[RPBE] Al2Pt (Fm-3m), fluorite lattice, pulled along [100], free to deform laterally and in shear (remark: past the first instability in r2SCAN): tensile Cauchy stress σ at a strain of 55% = 32.4 GPa, tensile Cauchy stress σ at a strain of 57.5% = 32.1 GPa, tensile Cauchy stress σ at a strain of 60% = 31.6 GPa
[BEEF-vdW on rescaled rev-vdW-DF2 geometries] PtSi(011) slab with one N atom substituted at the Pt site 1.0 Å below its Si-terminated surface, cell edges b₀ < a₀ < c₀, N sits off the site in the optimized structure (remark: the same calculation in rev-vdW-DF2 missed its lab check on pure metals): substitutional incorporation energy (N source: gaseous NH3 minus 3/2 H2, Pt sink: crystalline Pt) = 2.08 eV, segregation energy E_seg with respect to the same type of site at a depth of 4.0 Å (negative if this site is favoured) = -0.08 eV
[r2SCAN+rVV10] a free-standing (111) film of 5 cation layers cut from polar orthorhombic (Pca21) Hf0.5Zr0.5O2, polar axis c, Hf and Zr in alternate planes, with 1 × (Cl⁻ added on the positive face and H⁺ added on the negative face) per 45 Å² cell (remark: not checked against measurements): effective coordination number (ECoN) of cation layer 1 from the positive polar face = 6.0, effective coordination number (ECoN) of cation layer 2 from the positive polar face = 6.7, effective coordination number (ECoN) of cation layer 3 from the positive polar face = 6.8, effective coordination number (ECoN) of cation layer 4 from the positive polar face = 6.8, effective coordination number (ECoN) of cation layer 5 from the positive polar face = 5.9
[RPBE//rev-vdW-DF2] Al(CH3CH(CH2)CH3)2Cl adsorbed on Al/Ir-terminated IrAl(110) (remark: the same calculation in rev-vdW-DF2 missed its lab check; an adsorbate has partly split): ΔE_ads (negative for stable adsorption) = -0.22 eV, formation energy (reference phases: Al(s), CH4(g), HCl(g), H2(g)) = 5.03 eV